First-principles data

Within HSE06 hybrid DFT, CsNaS [P-6m2] is found to have a bulk modulus B of 20 GPa.
Within MACE-MPA-0 (machine-learned potential), Pd3CuSn2 [P4/mmm] is found to have a bulk modulus B of 109 GPa.